Calculated properties

Compound	Symmetry	System	Functional	Remark	Result
Zn2Mn2SeTe3	P3m1, No. 156	-	WC	-	density of states within about 0.2 eV of the Fermi level 0.324 states/eV per atom; spin polarisation near the Fermi level -7.40 %; largest spin moment on one atom 4.449 μB
tetragonal BaNi2As2	-	+1.2% axial strain in the [110] direction	PBEsol	-	density of states within about 0.2 eV of the Fermi level 0.743 states/eV per atom; energy relative to the unstrained cell 0.360 meV/atom; uniaxial stress, positive in tension 0.554 GPa
hcp K	P6_3/mmc, No. 194	-	r2SCAN	doubtful: the k-mesh, or the interpolation on it, may be too coarse	density of states within about 0.2 eV of the Fermi level 0.693 states/eV per atom; mean Fermi velocity 8.565 10⁵ m/s
face-centered cubic Pb	-	-	r²SCAN+rVV10	-	density of states within about 0.2 eV of the Fermi level 0.477 states/eV per atom; mean Fermi velocity 14.80 10⁵ m/s
Ta2NbP3	P-6, No. 174	-	r2SCAN	-	density of states within about 0.2 eV of the Fermi level 0.386 states/eV per atom
TaNbAsP	Imm2, No. 44	ε_biax = -2% in the (001) plane	PBEsol	-	density of states within about 0.2 eV of the Fermi level 0.166 states/eV per atom
CoPt3GeSi3	Pm, No. 6	at 2 GPa	PBE	-	density of states within about 0.2 eV of the Fermi level 0.298 states/eV per atom
RuB4	Pnnm, No. 58	at 6 GPa	PBE	-	density of states within about 0.2 eV of the Fermi level 0.246 states/eV per atom
orthorhombic PtSi	Pnma, No. 62	at 6 GPa	LDA	-	density of states within about 0.2 eV of the Fermi level 0.223 states/eV per atom
MgLa2Ge2	P4/mbm, No. 127	in the MgY2Ge2 lattice	LAK	-	density of states within about 0.2 eV of the Fermi level 0.318 states/eV per atom
InNbZr2H6	Amm2, No. 38	at 1.5 GPa	optB88-vdW	-	density of states within about 0.2 eV of the Fermi level 0.422 states/eV per atom
MoSiC2	P3m1	at 12 GPa	PBE	-	density of states within about 0.2 eV of the Fermi level 0.410 states/eV per atom
MoP	P-6m2, No. 187	-3% biaxial strain in (10-10), no Poisson relaxation	PBE	-	density of states within about 0.2 eV of the Fermi level 0.384 states/eV per atom; mean Fermi velocity 6.295 10⁵ m/s; energy relative to the unstrained cell 50.63 meV/atom; mean in-plane stress, positive in tension -19.58 GPa
Sr2HfRuO6	I4/m	-2% biaxial strain in the (100) plane	RPBE	-	density of states within about 0.2 eV of the Fermi level 0.277 states/eV per atom; spin polarisation near the Fermi level -98.52 %; largest spin moment on one atom 1.364 μB; energy relative to the unstrained cell 10.32 meV/atom; mean in-plane stress, positive in tension -6.342 GPa
SnSeTe	P6_3mc, No. 186	in the MoSeTe lattice	PBE+D3(BJ)	doubtful	density of states within about 0.2 eV of the Fermi level 0.594 states/eV per atom
α-Zr	P63/mmc	-	PBEsol	-	density of states within about 0.2 eV of the Fermi level 1.133 states/eV per atom; mean Fermi velocity 3.249 10⁵ m/s